Computed values

the gas-phase ion-pair formation e⁻ + Mo(CO)2(N2) → Mo(CO)(N2)⁻ + CO⁺ + e⁻ by PBE0-D3(BJ)//ωB97X-D3(BJ) (remark: not checked against measurements; the double hybrid and the other functionals disagree; a ground state's spin is unsure) -> thermochemical threshold at 0 K 15.10 eV
the gas-phase dissociative electron attachment e⁻ + Se(vinyl) → Se + C2H3⁻ by PBE0-D3(BJ)//ωB97X-D3(BJ) (remark: not checked against measurements) -> thermochemical threshold at 0 K 2.75 eV
the gas-phase dissociative ionization e⁻ + AlH(nBu) → AlH⁺ + nBu + 2 e⁻ by PBE0-D3(BJ)//ωB97X-D3(BJ) (remark: not checked against measurements) -> thermochemical threshold at 0 K 10.01 eV
reaction PtOCl₂(g) + e⁻ → PtOCl⁺(g) + Cl⁻(g) + e⁻ by r²SCAN-D4//ωB97X-D3(BJ) (remark: not checked against measurements; a ground state's spin is unsure) -> thermochemical threshold at 0 K 9.20 eV
the gas-phase ion-pair formation e⁻ + SiMe2(OMe)2 → SiMe2(OMe)⁺ + OCH3⁻ + e⁻ by B2GP-PLYP-D3(BJ)//ωB97X-D3(BJ) (remark: not checked against measurements) -> thermochemical threshold at 0 K 9.59 eV
the gas-phase dissociative electron attachment e⁻ + Ta(O)H(OiPr)2 → TaH(OiPr)2⁻ + O by B2GP-PLYP-D3(BJ)//ωB97X-D3(BJ) (remark: not checked against measurements; spin-contaminated) -> thermochemical threshold at 0 K 8.51 eV
gas-phase dissociative electron attachment e⁻ + V(O)Me → VMe⁻ + O by B2GP-PLYP-D3(BJ)//ωB97X-D3(BJ) (remark: not checked against measurements) -> thermochemical threshold at 0 K 5.98 eV
reaction MoO₂Cl(NH₂)(g) + e⁻ → MoOCl(NH₂)⁺(g) + O⁻(g) + e⁻ by r²SCAN-D4//ωB97X-D3(BJ) (remark: not checked against measurements) -> thermochemical threshold at 0 K 13.14 eV
gas-phase DEA channel SiCl₂(py) + e⁻ → Cl⁻ + SiCl(py), py: pyridine by r²SCAN-D4//ωB97X-D3(BJ) (remark: not checked against measurements) -> thermochemical threshold at 0 K 0.32 eV
the gas-phase dissociative electron attachment e⁻ + AlMe(OSiH3) → AlMe + SiH3O⁻ by PBE0-D3(BJ)//ωB97X-D3(BJ) (remark: not checked against measurements) -> thermochemical threshold at 0 K 1.17 eV
the gas-phase dissociative ionization e⁻ + FeI2(CO)3 → FeI(CO)3 + I⁺ + 2 e⁻ by PBE0-D3(BJ)//ωB97X-D3(BJ) (remark: not checked against measurements; includes a large, rough spin-orbit shift; a ground state's spin is unsure) -> thermochemical threshold at 0 K 11.96 eV
gas-phase dissociative ionization e⁻ + Pt(MeCp)Me2 → Pt(MeCp)Me⁺ + CH3 + 2 e⁻ by PBE0-D3(BJ)//ωB97X-D3(BJ) (remark: not checked against measurements) -> thermochemical threshold at 0 K 9.29 eV